Simulation summary

rev-vdW-DF2 predicts that TiS3 (space group P21/m) has an energy of exfoliation of 22.35 meV/Å^2.
r2SCAN predicts that the (211) surface plane of DyAl (space group Pm-3m) has a surface energy γ of 1.3 J m⁻².
r²SCAN+rVV10 gives Ba3GeO5 (space group I4/mcm) a formation energy from the elements of -2.8 eV per atom.
r2SCAN predicts that the (001) surface plane of Nb2S (space group C2/m) has an adsorption energy of intact N2 (r²SCAN) of -0.70 eV.
r²SCAN+rVV10 predicts that WIn15Sb8P8 (space group C2) has a formation energy from the elements of -0.2 eV per atom.
r2SCAN predicts that Ho3AlN (space group Pm-3m) has a formation energy from the elements of -1.1 eV per atom.
r2SCAN gives the (20-21) surface plane of LaIr3Ga2 (space group P6/mmm) a work function Φ of 4.2 eV.
r2SCAN gives the (111) surface plane of SrRhPtSn2 (space group P4/nmm) a surface energy γ of 1.1 J m⁻².
r²SCAN+rVV10 predicts that SnMo31S64 (space group P-6m2) has a density ρ of 4.89 g/cm3, an energy relative to the most stable decomposition products of 39 meV atom⁻¹ and a cohesive energy of 4.96 eV per atom.
r²SCAN+rVV10 gives CuMg2AlSe4 (space group I-42m) a cell volume per atom of 24 A^3/atom.
HSE06 predicts that Ruddlesden-Popper Ba2SnO4 (space group I4/mmm) has a smallest vertical energy difference, up to 5 eV, between the electron band and the next band near the conduction band edge in HSE06 of 1.28 eV.
r2SCAN gives the (110) surface plane of PdSn7W8O32 (space group C2) a surface energy γ of 0.4 J m⁻².
PBE0 gives ScGaO3 (space group C2/m) a cell volume per atom of 12 A^3/atom.
a hydrogen-like model (on r²SCAN+rVV10's band mass) gives interstitial P in MgHg4S5 (space group I-4m2) (remark: a hydrogen-like estimate) a donor CTL below the CB minimum of 0.01 eV.
RPA, on RPBE's structures gives the (001) surface plane of Hf4TaN4 (space group I4/m) (sites: 1) a hydrogen adsorption energy in the random phase approximation of -0.40 eV.
r2SCAN gives Fe3Al2Ge (space group P63/mmc) a density ρ of 6.22 g/cm3, an energy relative to the most stable decomposition products of 52 meV atom⁻¹, a cohesive energy of 4.32 eV per atom and a total density of states (TDOS) at E_F of 0.33 per eV per atom.